DFT results

Calculations on interstitial H in the GeO₂/Ge(001) interface region (distance to interface 2 = 0.3 Å, in a-GeO₂, CN(O) = 1 at q = +1, CN(O) = 1 at q = -1) with TASK (remark: one site in one model; includes a wider rearrangement of the stack; the H stays a proton, with its electrons on the stack's own atoms; the same calculation in HSE06 missed its lab check) yield an E(+1/-1) − E_V, with E_V of Ge of 0.55 eV.

With optB88-vdW on rev-vdW-DF2 geometries, we obtain for an ordered monolayer of the amine C12H27N (R-NH2 → RNH2*, R = dodecyl) on unpassivated (010) face of β-Ga₂O₃ (remark: this kind of calculation missed its lab check; at one density or more, includes a rearrangement of the surface) a most favourable monolayer density in terms of energy per molecule (of 1.46, 2.91 and 4.37) of 1.46 molecules/nm².

Calculations on one added water molecule (whole or as two hydroxyls) in amorphous Ga-Zn oxide (Ga:Zn = 5:1) (mean over sites beside voids) with HSE06 (relaxed in HSE06) (remark: a learned potential made the glass; not checked against measurements, and a related check on crystals missed) yield an E(2 OH) − E(intact molecule) of -0.01 eV.

Calculations on B-O bond cleavage in the borosilicate glass cluster model BF₂-OSi(OH)₃ by HF together with H₃PO₄ in aqueous solution (associative mechanism, 3 additional explicit waters, preformed etchant complex at 1 mol/L) with r²SCAN-D4/SMD//B3LYP-D4 (remark: this method missed its lab check; in ωB97M-V/SMD it lies below a neighboring minimum, so is no barrier from that side) yield a Gibbs energy change at 25 °C on going from the separated reactants to transition state 1 (B-F formation accompanied by 2 H transfers) of 7.6 kJ/mol and a G(TS2) − G(separated reactants) for H transfer at 25 °C of -39.1 kJ/mol.